Relaxed structures from a DFT study of As on Si's site near the interface of SiO2 on Si3N4

They can include metastable forms and reference structures, such as a clean host or a free molecule. Learned potentials proposed many of the starting structures, and made any amorphous part.

A periodic cell (AsH11N81O75Si96, charge +1), relaxed in r2SCAN:
264
Lattice="11.3 0 0 0 11.3 0 0.0291 0.0511 25.4063" pbc="T T T"
O 6.292 10.152 0.133
Si 6.874 8.641 0.244
Si 3.217 9.749 0.301
O 10.507 10.598 0.314
O 9 5.907 0.357
N 1.805 6.519 0.365
N 10.716 7.87 0.414
Si 9.618 2.258 0.666
O 4.958 5.896 0.751
N 4.175 8.371 0.819
O 11.088 2.939 0.888
N 1.674 9.289 0.872
Si 1.138 1.991 1.045
Si 6.13 4.801 1.072
N 3.776 11.16 1.083
N 8.302 3.114 1.285
Si 3.481 3.813 1.341
Si 5.509 10.929 1.281
Si 10 6.625 1.406
N 6.268 1.054 1.612
O 2.551 2.527 1.626
N 5.089 3.513 1.71
N 9.255 0.877 1.809
N 6.614 7.963 1.818
Si 10.607 11.131 1.884
N 11.204 5.509 1.984
Si 1.512 6.14 2.002
Si 7.774 1.611 2.073
N 0.669 0.878 2.215
N 2.703 4.958 2.312
N 7.099 5.294 2.42
Si 5.03 8.431 2.389
Si 1.299 9.208 2.58
Si 5.52 2.16 2.731
Si 8.035 3.908 2.802
N 10.972 9.769 2.843
N 5.207 10.07 2.796
N 9.147 7.116 2.89
Si 3.754 11.031 2.887
Si 7.389 6.933 2.956
H 10.261 9.055 2.961
N 1.477 7.552 3.072
N 7.073 2.563 3.408
Si 10.975 4.616 3.451
H 3.597 6.928 3.49
N 2.383 10.189 3.507
N 4.299 1.278 3.627
N 0.877 3.424 3.72
N 9.489 3.85 3.732
N 4.403 7.498 3.693
Si 0.701 1.692 3.836
Si 2.379 4.24 3.852
H 9.717 1.873 4.105
N 10.455 1.274 4.44
Si 9.654 6.725 4.536
N 11.16 5.999 4.625
N 6.822 7.389 4.577
N 2.419 5.674 4.715
Si 1.34 6.923 4.738
N 1.956 1.142 4.899
N 3.433 3.527 4.985
Si 3.521 1.864 5.115
N 8.431 5.558 5.098
Si 1.891 10.714 5.106
H 7.41 2.459 5.215
Si 5.242 7.214 5.169
Si 9.025 4.025 5.463
N 0.324 10.403 5.665
Si 10.275 0.304 5.781
N 9.268 7.777 5.847
Si 7.785 6.847 5.924
N 8.067 2.708 5.962
Si 3.307 4.993 5.962
N 4.868 5.666 6.017
N 1.85 7.7 6.214
N 3.077 10.14 6.231
N 8.914 10.676 6.273
H 10.84 5.019 6.39
H 5.555 10.678 6.4
N 5.066 8.277 6.561
N 4.176 1.533 6.682
N 10.164 4.315 6.661
Si 3.356 8.523 6.806
Si 9.295 9.081 6.903
Si 4.289 11.128 6.967
N 10.739 0.852 7.305
N 2.273 5.167 7.365
Si 5.793 5.266 7.437
N 7.005 6.55 7.397
Si 0.358 10.637 7.378
Si 7.471 2.483 7.557
N 6.064 3.54 7.646
Si 1.822 6.791 7.75
N 7.699 9.155 7.752
Si 7.983 10.894 7.757
N 6.797 0.866 7.917
Si 6.332 8.133 7.868
N 10.761 9.283 7.95
N 1.634 0.204 8.145
Si 4.675 2.549 8.094
N 0.585 3.156 8.264
Si 10.251 3.794 8.252
N 3.164 7.685 8.327
Si 0.532 1.492 8.412
N 8.929 2.709 8.508
Si 1.956 4.061 8.633
N 4.22 10.838 8.692
N 3.265 3.086 8.883
N 4.9 5.54 8.851
N 0.575 6.948 8.944
Si 5.665 0.367 9.242
N 8.882 11.168 9.194
Si 0.235 8.605 9.309
Si 2.596 10.963 9.439
Si 4.295 7.013 9.452
N 5.616 8.143 9.472
Si 9.404 1.466 9.604
N 10.217 4.852 9.598
H 5.267 4.977 9.611
N 5.099 1.857 9.711
N 1.693 9.544 9.872
N 11.09 1.272 9.974
H 9.367 4.826 10.143
N 1.707 4.829 10.166
Si 0.241 5.736 10.214
N 6.471 10.644 10.3
Si 3.569 2.295 10.425
N 2.417 0.99 10.671
Si 8.055 11.176 10.687
N 10.897 8.688 10.896
Si 5.864 9.139 10.855
N 8.434 1.58 10.995
N 3.858 6.496 11.042
H 8.788 7.05 11.049
Si 0.649 0.864 11.382
Si 2.923 5.021 11.359
Si 1.169 9.214 11.474
N 3.674 3.479 11.715
N 11.16 6.252 11.845
Si 9.965 7.543 11.776
O 7.038 8.741 11.94
N 4.459 9.185 11.916
N 8.706 10.754 12.241
Si 3.759 7.645 12.326
N 0.946 10.679 12.284
N 2.029 8.012 12.408
Si 9.081 1.169 12.506
N 10.782 1.601 12.603
O 2.224 5.411 12.787
O 5.616 4.75 12.932
Si 1.144 6.611 12.943
Si 7.434 9.942 13.012
N 6.087 11.071 13.041
Si 4.54 3.546 13.257
N 9.617 8.167 13.332
Si 4.604 10.258 13.322
H 10.187 8.985 13.528
O 3.257 11.144 13.533
O 5.419 2.252 13.599
O 8.051 1.632 13.698
N 4.654 7.06 13.76
Si 1.696 10.754 13.812
Si 6.01 5.971 13.922
O 7.461 6.757 13.913
Si 6.511 1.15 13.971
Si 0.121 1.899 14.138
O 1.222 3.074 14.17
O 0.831 6.876 14.525
Si 8.418 7.951 14.533
O 0.901 0.566 14.641
O 3.617 3.757 14.621
O 1.519 9.427 14.687
N 7.569 9.449 14.66
N 4.841 9.557 14.906
O 10.279 2.232 15.213
O 6.184 5.168 15.335
Si 4.514 7.927 15.252
Si 2.26 3.293 15.409
O 6.386 0.537 15.486
Si 1.527 8.018 15.462
Si 6.283 10.195 15.639
O 3.047 7.628 15.846
O 9.127 7.782 15.975
O 2.437 1.875 16.238
O 5.634 7.415 16.34
O 1.526 4.358 16.448
Si 6.332 5.984 16.719
Si 10.25 2.01 16.806
O 10.503 5.788 16.823
O 0.807 8.237 16.886
O 8.753 1.563 17.151
Si 9.308 6.792 17.235
O 0.086 0.967 17.265
O 7.83 6.107 17.337
O 6.161 9.959 17.252
Si 1.694 0.902 17.359
Si 0.217 4.668 17.396
O 1.974 10.578 17.477
O 10.593 3.367 17.586
O 5.48 5.157 17.778
Si 1.213 9.262 18.087
O 4.689 2.798 18.359
Si 7.977 1.792 18.537
O 7.284 3.259 18.601
Si 5.836 10.774 18.616
O 6.84 0.706 18.716
O 2.261 1.581 18.727
Si 5.806 3.913 18.736
O 9.681 7.504 18.663
O 11.093 9.72 18.731
O 4.379 0.166 18.761
O 0.618 5.13 18.887
Si 3.829 1.65 19.113
O 2.083 8.406 19.193
Si 9.985 8.849 19.532
O 9.062 1.493 19.696
O 8.567 9.581 19.771
O 6.03 9.841 19.938
O 5.715 4.589 20.203
O 3.834 6.563 20.2
Si 0.733 4.983 20.484
Si 2.503 7.474 20.464
O 3.926 2.128 20.661
O 1.814 3.803 20.738
Si 7.372 9.845 20.846
O 1.324 6.438 20.951
O 10.617 8.75 21.044
Si 4.828 5.612 21.078
Si 8.965 0.99 21.227
O 10.646 4.556 21.278
Si 3.13 3.251 21.491
O 7.668 11.324 21.495
O 10.244 0.077 21.616
O 2.893 8.456 21.713
O 8.94 2.413 22.018
O 3.952 4.569 21.987
O 5.78 6.53 21.989
O 7.276 8.711 22.007
Si 10.838 9.964 22.121
Si 10.018 3.556 22.429
O 1.117 10.269 22.378
O 2.676 2.461 22.814
Si 6.816 7.404 22.859
Si 2.198 9.213 22.944
O 11.264 2.665 22.964
O 8.094 6.488 23.271
O 10.138 9.454 23.488
Si 1.381 2.825 23.651
O 9.338 4.327 23.689
O 1.357 4.591 23.727
O 1.307 8.123 23.781
O 3.705 6.582 23.945
O 3.224 9.828 24.056
Si 8.333 5.364 24.426
N 6.118 7.796 24.386
As 2.512 5.517 24.564
H 9.506 1.823 24.704
O 1.483 1.799 24.887
O 6.913 4.775 25.004
O 3.366 4.173 25.142
Si 9.955 9.284 25.075
Si 4.737 7.199 25.157
Si 1.056 8.049 25.369
O 8.443 8.897 25.358

A periodic cell (AsH11N81O75Si96, charge +1), relaxed in HSE06:
264
Lattice="11.3 0 0 0 11.3 0 0.0291 0.0511 25.4063" pbc="T T T"
O 6.295 10.146 0.139
Si 6.874 8.636 0.248
Si 3.223 9.738 0.307
O 10.502 10.592 0.325
O 9.016 5.9 0.351
N 1.8 6.511 0.381
N 10.719 7.87 0.431
Si 9.623 2.256 0.683
O 4.97 5.882 0.753
N 4.184 8.364 0.821
O 11.087 2.942 0.911
N 1.682 9.281 0.883
Si 1.141 2.005 1.059
Si 6.142 4.787 1.074
N 3.781 11.149 1.089
N 8.3 3.107 1.296
Si 5.512 10.918 1.288
Si 3.489 3.813 1.357
Si 10.002 6.619 1.411
N 6.273 1.042 1.623
O 2.553 2.533 1.648
N 5.096 3.506 1.715
N 9.262 0.879 1.818
N 6.614 7.953 1.819
Si 10.613 11.132 1.888
N 11.206 5.509 1.998
Si 1.511 6.141 2.019
Si 7.778 1.606 2.081
N 0.674 0.878 2.218
N 2.705 4.958 2.321
N 7.106 5.286 2.421
Si 5.035 8.425 2.392
Si 1.302 9.208 2.586
Si 5.524 2.151 2.733
Si 8.035 3.901 2.812
N 10.978 9.771 2.847
N 5.208 10.063 2.8
N 9.146 7.112 2.888
Si 3.757 11.026 2.89
Si 7.39 6.923 2.957
H 10.267 9.056 2.957
N 1.476 7.553 3.084
N 7.076 2.553 3.413
Si 10.974 4.617 3.463
H 3.595 6.925 3.487
N 2.385 10.189 3.513
N 4.303 1.272 3.629
N 0.873 3.42 3.723
N 9.489 3.848 3.742
N 4.402 7.492 3.691
Si 0.702 1.687 3.836
Si 2.373 4.231 3.853
H 9.726 1.886 4.116
N 10.457 1.272 4.44
Si 9.649 6.721 4.531
N 11.157 5.999 4.632
N 6.817 7.385 4.57
N 2.412 5.666 4.714
Si 1.339 6.918 4.742
N 1.96 1.139 4.896
N 3.427 3.523 4.986
Si 3.522 1.859 5.112
N 8.425 5.56 5.089
Si 1.892 10.715 5.109
H 7.418 2.461 5.209
Si 5.239 7.205 5.166
Si 9.021 4.031 5.468
N 0.323 10.407 5.667
Si 10.277 0.302 5.78
N 9.26 7.777 5.837
Si 7.779 6.852 5.916
N 8.064 2.715 5.962
Si 3.305 4.99 5.957
N 4.865 5.66 6.01
N 1.858 7.692 6.214
N 3.072 10.136 6.235
N 8.916 10.675 6.268
H 10.815 5.046 6.398
H 5.55 10.665 6.414
N 5.062 8.271 6.552
N 4.177 1.529 6.677
N 10.149 4.334 6.67
Si 3.356 8.52 6.804
Si 9.291 9.081 6.894
Si 4.282 11.126 6.97
N 10.73 0.846 7.31
N 2.278 5.164 7.36
Si 5.79 5.265 7.428
N 6.997 6.549 7.384
Si 0.349 10.634 7.379
Si 7.468 2.484 7.555
N 6.061 3.538 7.642
Si 1.832 6.785 7.748
N 7.691 9.154 7.729
Si 7.975 10.891 7.745
N 6.791 0.866 7.909
Si 6.326 8.13 7.853
N 10.756 9.276 7.942
N 1.629 0.204 8.131
Si 4.677 2.543 8.086
N 0.582 3.156 8.256
Si 10.249 3.794 8.254
N 3.168 7.683 8.324
Si 0.53 1.491 8.407
N 8.928 2.708 8.502
Si 1.955 4.058 8.625
N 4.211 10.839 8.691
N 4.903 5.538 8.842
N 3.263 3.081 8.871
N 0.581 6.944 8.934
Si 5.66 0.365 9.232
N 8.876 11.156 9.179
Si 0.237 8.599 9.297
Si 4.303 7.01 9.442
Si 2.588 10.966 9.427
N 5.621 8.14 9.459
Si 9.408 1.451 9.579
N 10.221 4.854 9.596
H 5.271 4.975 9.6
N 5.091 1.854 9.7
N 1.688 9.544 9.854
N 11.088 1.262 9.961
N 1.713 4.831 10.153
H 9.384 4.813 10.157
Si 0.248 5.736 10.204
N 6.468 10.642 10.286
Si 3.561 2.293 10.41
N 2.405 0.991 10.656
Si 8.052 11.173 10.672
Si 5.873 9.133 10.841
N 10.905 8.675 10.885
N 8.44 1.57 10.971
N 3.868 6.488 11.029
H 8.801 7.031 11.035
Si 2.93 5.018 11.344
Si 0.65 0.853 11.365
Si 1.175 9.206 11.457
N 3.671 3.472 11.701
N 11.173 6.25 11.836
Si 9.973 7.532 11.765
O 7.057 8.74 11.912
N 4.478 9.165 11.905
N 8.711 10.753 12.223
Si 3.769 7.632 12.313
N 0.953 10.672 12.264
N 2.042 8.011 12.39
Si 9.085 1.165 12.483
N 10.79 1.588 12.585
O 2.236 5.414 12.77
O 5.604 4.736 12.933
Si 1.158 6.614 12.928
Si 7.446 9.932 12.993
N 6.097 11.056 13.021
Si 4.53 3.529 13.246
N 9.611 8.16 13.315
Si 4.621 10.236 13.305
H 10.181 8.974 13.517
O 3.273 11.116 13.502
O 5.412 2.235 13.577
O 8.045 1.636 13.66
N 4.658 7.051 13.749
Si 1.712 10.744 13.784
Si 6.514 1.141 13.942
Si 6.009 5.958 13.913
O 7.456 6.747 13.896
Si 0.119 1.879 14.125
O 1.179 3.086 14.195
O 0.846 6.884 14.507
Si 8.414 7.938 14.515
O 0.941 0.57 14.609
O 3.598 3.727 14.603
N 7.575 9.439 14.641
O 1.522 9.427 14.668
N 4.856 9.545 14.889
O 10.254 2.145 15.19
Si 4.524 7.919 15.238
O 6.191 5.161 15.325
Si 2.245 3.29 15.409
Si 1.539 8.024 15.447
O 6.4 0.53 15.456
Si 6.293 10.192 15.616
O 3.056 7.633 15.827
O 9.118 7.764 15.957
O 2.423 1.88 16.246
O 5.637 7.402 16.328
O 1.538 4.37 16.447
Si 6.336 5.974 16.709
Si 10.247 1.985 16.788
O 10.511 5.8 16.831
O 0.828 8.245 16.873
O 8.759 1.548 17.166
Si 9.303 6.792 17.227
O 6.164 9.969 17.23
O 0.092 0.965 17.271
O 7.83 6.101 17.328
Si 1.697 0.9 17.367
Si 0.217 4.665 17.38
O 10.587 3.367 17.513
O 1.975 10.58 17.487
O 5.49 5.138 17.762
Si 1.222 9.257 18.086
O 4.698 2.795 18.38
Si 7.984 1.784 18.548
O 7.29 3.247 18.608
Si 5.845 10.769 18.604
O 6.85 0.696 18.715
O 2.275 1.572 18.73
Si 5.817 3.909 18.736
O 9.663 7.51 18.653
O 11.101 9.697 18.734
O 4.393 0.163 18.76
O 0.603 5.081 18.884
Si 3.839 1.641 19.121
O 2.095 8.401 19.188
Si 9.983 8.842 19.533
O 9.06 1.49 19.712
O 8.571 9.577 19.777
O 6.04 9.831 19.92
O 5.733 4.605 20.191
O 3.842 6.566 20.206
Si 0.734 4.965 20.478
Si 2.504 7.467 20.458
O 3.923 2.112 20.671
O 1.821 3.796 20.744
Si 7.37 9.839 20.842
O 1.323 6.426 20.919
O 10.607 8.743 21.047
Si 4.838 5.611 21.073
Si 8.964 0.979 21.238
O 10.651 4.543 21.278
Si 3.136 3.245 21.493
O 7.665 11.315 21.497
O 10.236 0.061 21.63
O 2.874 8.442 21.717
O 8.954 2.399 22.031
O 3.969 4.557 21.968
O 5.782 6.524 21.994
O 7.264 8.705 22.001
Si 10.831 9.949 22.13
Si 10.024 3.55 22.432
O 1.109 10.251 22.386
O 2.682 2.471 22.824
Si 6.815 7.401 22.859
O 11.274 2.679 22.98
Si 2.192 9.201 22.953
O 8.09 6.486 23.274
O 10.14 9.441 23.501
Si 1.391 2.846 23.66
O 9.335 4.329 23.678
O 1.383 4.604 23.736
O 1.309 8.113 23.799
O 3.706 6.57 23.969
O 3.218 9.818 24.062
Si 8.338 5.362 24.425
N 6.123 7.792 24.389
As 2.52 5.518 24.591
H 9.516 1.832 24.716
O 1.492 1.833 24.903
O 6.926 4.767 25.01
Si 9.955 9.278 25.087
O 3.362 4.174 25.163
Si 4.75 7.189 25.166
Si 1.058 8.043 25.385
O 8.444 8.892 25.37

A periodic cell (AsH11N81O75Si96, net moment 1 μB), relaxed in HSE06:
264
Lattice="11.3 0 0 0 11.3 0 0.0291 0.0511 25.4063" pbc="T T T"
O 8.451 8.882 0.015
O 6.331 10.182 0.154
O 9.032 5.909 0.343
N 1.837 6.527 0.318
Si 6.908 8.669 0.272
Si 3.231 9.763 0.304
N 10.741 7.887 0.437
O 10.526 10.613 0.352
Si 9.613 2.221 0.691
O 5.029 5.985 0.816
N 4.228 8.431 0.833
O 11.069 2.889 0.93
N 1.695 9.297 0.877
Si 1.12 1.941 1.006
Si 6.131 4.83 1.07
N 3.788 11.175 1.086
Si 3.477 3.867 1.185
N 8.306 3.095 1.292
Si 5.518 10.942 1.287
O 2.544 2.563 1.411
Si 10.027 6.623 1.396
N 6.264 1.076 1.609
N 5.073 3.542 1.663
N 9.251 0.861 1.858
Si 1.543 6.131 1.93
N 6.653 8.01 1.855
Si 10.624 11.133 1.919
N 11.226 5.511 1.973
Si 7.768 1.611 2.095
N 0.695 0.875 2.245
N 2.722 4.944 2.266
N 7.125 5.301 2.414
Si 5.06 8.468 2.394
Si 1.321 9.202 2.571
Si 5.501 2.204 2.687
Si 8.044 3.911 2.79
N 5.22 10.108 2.815
N 9.171 7.105 2.89
H 10.29 9.041 2.945
N 10.996 9.764 2.867
Si 3.758 11.05 2.875
Si 7.412 6.937 2.95
N 1.499 7.543 3.048
N 7.054 2.587 3.405
Si 11.004 4.613 3.425
H 3.613 6.971 3.473
N 2.398 10.192 3.51
N 4.28 1.315 3.593
N 0.913 3.423 3.697
N 9.509 3.85 3.719
N 4.423 7.526 3.694
Si 0.724 1.7 3.831
Si 2.419 4.242 3.796
H 9.739 1.868 4.088
N 10.48 1.297 4.457
Si 9.675 6.707 4.524
N 11.184 5.987 4.619
N 6.842 7.376 4.578
N 2.449 5.671 4.678
Si 1.363 6.911 4.694
N 1.969 1.144 4.91
N 3.447 3.531 4.969
Si 3.531 1.871 5.094
N 8.455 5.549 5.103
Si 1.903 10.719 5.097
H 7.412 2.478 5.193
Si 5.259 7.21 5.155
Si 9.048 4.013 5.44
N 0.336 10.412 5.669
Si 10.293 0.308 5.778
N 9.284 7.768 5.838
N 8.071 2.71 5.945
Si 3.317 4.992 5.93
Si 7.803 6.84 5.915
N 4.877 5.667 6.006
N 1.877 7.683 6.187
N 3.078 10.136 6.235
H 10.882 4.971 6.346
N 8.932 10.675 6.265
H 5.558 10.667 6.414
N 10.196 4.284 6.635
N 5.077 8.273 6.55
N 4.188 1.532 6.669
Si 3.367 8.516 6.784
Si 9.306 9.077 6.882
Si 4.286 11.128 6.962
N 10.737 0.844 7.318
N 2.285 5.16 7.341
Si 5.8 5.267 7.417
N 7.013 6.546 7.386
Si 0.362 10.633 7.375
Si 7.48 2.484 7.537
N 6.074 3.539 7.637
Si 1.841 6.784 7.721
N 7.706 9.152 7.725
Si 7.989 10.887 7.738
Si 6.339 8.128 7.841
N 6.806 0.864 7.906
N 10.769 9.277 7.941
N 1.64 0.202 8.135
Si 4.689 2.542 8.074
Si 10.267 3.785 8.23
N 0.601 3.15 8.264
N 3.175 7.682 8.31
Si 0.543 1.488 8.407
N 8.938 2.708 8.493
Si 1.972 4.061 8.611
N 4.222 10.842 8.689
N 4.912 5.537 8.835
N 3.279 3.084 8.868
N 0.596 6.945 8.923
Si 5.672 0.366 9.224
N 8.884 11.154 9.178
Si 0.251 8.597 9.289
Si 4.308 7.01 9.428
Si 2.602 10.964 9.424
N 5.629 8.139 9.453
Si 9.417 1.45 9.569
N 10.234 4.854 9.57
H 5.286 4.98 9.593
N 5.103 1.854 9.695
N 1.701 9.541 9.856
N 11.097 1.26 9.963
N 1.724 4.832 10.143
H 9.384 4.834 10.112
Si 0.259 5.737 10.185
N 6.475 10.643 10.286
Si 3.572 2.291 10.402
N 2.416 0.989 10.656
Si 8.059 11.173 10.668
Si 5.881 9.131 10.832
N 10.915 8.672 10.882
N 8.451 1.569 10.966
N 3.876 6.485 11.022
H 8.808 7.031 11.028
Si 2.938 5.016 11.335
Si 0.658 0.853 11.363
Si 1.183 9.204 11.453
N 3.672 3.468 11.701
N 11.18 6.245 11.824
Si 9.981 7.529 11.759
O 7.063 8.737 11.911
N 4.486 9.158 11.902
N 8.713 10.753 12.225
Si 3.776 7.626 12.307
N 0.957 10.669 12.262
N 2.05 8.009 12.388
Si 9.089 1.166 12.48
N 10.795 1.586 12.588
O 2.242 5.411 12.763
O 5.599 4.724 12.95
Si 1.163 6.61 12.92
Si 7.45 9.928 12.993
N 6.099 11.05 13.021
Si 4.518 3.52 13.253
N 9.608 8.149 13.313
Si 4.625 10.228 13.299
H 10.183 8.958 13.522
O 3.279 11.109 13.498
O 5.401 2.225 13.583
O 8.039 1.639 13.651
N 4.657 7.043 13.751
Si 1.718 10.741 13.781
Si 6.512 1.137 13.94
Si 6.004 5.949 13.926
O 7.452 6.736 13.901
Si 0.117 1.873 14.132
O 1.155 3.097 14.226
O 0.845 6.882 14.499
Si 8.41 7.929 14.518
O 0.96 0.574 14.606
O 3.584 3.711 14.611
N 7.572 9.432 14.645
O 1.521 9.425 14.665
N 4.854 9.536 14.883
O 10.24 2.106 15.19
Si 4.52 7.912 15.24
O 6.183 5.154 15.34
Si 2.232 3.291 15.435
Si 1.534 8.022 15.445
O 6.401 0.524 15.453
Si 6.282 10.188 15.621
O 3.05 7.629 15.824
O 9.112 7.75 15.96
O 2.401 1.885 16.276
O 5.626 7.391 16.335
O 1.541 4.383 16.47
Si 6.324 5.963 16.729
Si 10.231 1.974 16.792
O 10.508 5.801 16.853
O 0.822 8.247 16.868
O 8.733 1.57 17.163
Si 9.295 6.79 17.244
O 6.117 9.974 17.233
O 0.072 0.951 17.282
O 7.82 6.098 17.341
Si 1.678 0.896 17.397
Si 0.214 4.663 17.404
O 10.586 3.362 17.495
O 1.965 10.576 17.502
O 5.474 5.125 17.779
Si 1.216 9.244 18.097
O 4.654 2.799 18.46
Si 7.955 1.786 18.55
O 7.255 3.245 18.629
Si 5.813 10.77 18.619
O 6.82 0.695 18.691
O 9.654 7.511 18.665
O 11.094 9.687 18.738
O 4.366 0.17 18.816
O 2.241 1.566 18.765
Si 5.785 3.912 18.784
O 0.585 5.053 18.914
Si 3.796 1.641 19.198
O 2.087 8.374 19.182
Si 9.973 8.845 19.553
O 9.036 1.472 19.699
O 8.555 9.576 19.771
O 6.027 9.816 19.917
O 5.709 4.617 20.227
O 3.814 6.554 20.268
Si 0.708 4.964 20.516
Si 2.482 7.47 20.489
O 3.851 2.091 20.752
O 1.807 3.817 20.802
Si 7.357 9.825 20.846
O 1.282 6.44 20.93
Si 4.82 5.609 21.141
O 10.594 8.76 21.063
Si 8.924 0.981 21.236
O 10.627 4.54 21.308
O 7.626 11.312 21.482
O 10.194 0.064 21.619
Si 3.084 3.235 21.595
O 2.84 8.487 21.706
O 8.87 2.414 21.999
O 3.962 4.536 22.025
O 5.797 6.522 22.018
O 7.27 8.692 21.998
Si 10.822 9.975 22.146
Si 9.996 3.508 22.438
O 1.1 10.297 22.367
O 2.594 2.492 22.921
O 11.209 2.534 22.87
Si 6.83 7.399 22.894
Si 2.179 9.244 22.96
O 8.112 6.469 23.264
O 10.129 9.486 23.517
Si 1.237 2.705 23.742
O 9.322 4.286 23.692
O 1.261 8.187 23.787
O 3.78 6.751 23.972
O 3.212 9.864 24.058
O 1.107 4.256 24.285
As 2.436 5.548 24.344
Si 8.347 5.353 24.428
N 6.187 7.816 24.426
H 9.489 1.777 24.731
O 1.288 1.54 24.87
O 3.499 4.359 25.038
O 6.93 4.78 25.015
Si 9.985 9.301 25.11
Si 4.76 7.233 25.169
Si 1.087 8.038 25.38
